Simulation summary

At the SCAN level, a (1 0 0)-oriented GaPO4 surface (I-4) (d_slab = 7.4 Å) (remark: doubtful: it includes the strain energy of another functional's geometry) shows a surface energy of 1.04 J/m2. At the DFT-PBEsol level, a (1 0 0)-oriented TiSi surface (Cmmm) (d_slab = 10.8 Å) shows a surface energy of 1.76 J/m2. At the DFT-PBE level, a (11-20)-oriented CaFCl surface (P6_3/mmc) (d_slab = 3.9 Å) shows a surface energy of 0.29 J/m2. According to MACE-MPA-0 (machine-learned potential), the (001) surface of Sr2CuO4 (I4/mmm) (12.4 Å film) has a surface energy of 0.50 J/m2. According to PET-OMat-S+D3(BJ) (machine-learned potential), the (110) surface of zinc-blende InSb (F-43m) (4.7 Å film) has a surface energy of 0.47 J/m2. According to SevenNet-l3i5 (machine-learned potential), a (0 1 0)-oriented BaSnO2 surface (P2_1/c) (d_slab = 5.5 Å) has a surface energy of 0.11 J/m2. According to DFT-PBEsol, a (1 0 0)-oriented NaZn2Ga2 surface (I4/mmm) (d_slab = 7.9 Å) (remark: doubtful: it includes the strain energy of another functional's geometry) has a surface energy of 0.92 J/m2. At the BLYP level, a (11-20)-oriented ordered In0.4Ga0.4Al0.2Sb surface (R3m) (d_slab = 6.8 Å) (remark: doubtful: it includes the strain energy of another functional's geometry) shows a surface energy of 0.30 J/m2. At the DFT-PBE level, a (1 1 0)-oriented LiAgF2 surface (I-42d) (d_slab = 9.2 Å) shows a surface energy of 0.27 J/m2. At the optB88-vdW level, the (11-20) surface of wurtzite CdTe (P63mc) (11.5 Å film) shows a surface energy of 0.30 J/m2. According to DFT (r2SCAN), a (1 1 0)-oriented CsCl-type CsI surface (d_slab = 15.9 Å) (remark: doubtful: it includes the strain energy of another functional's geometry) has a surface energy of 0.13 J/m2. At the DFT-PBE level, a (10-10)-oriented HfZr2N3 surface (P-3m1) (d_slab = 11.1 Å) (remark: doubtful: it includes the strain energy of another functional's geometry) shows a surface energy of 2.41 J/m2.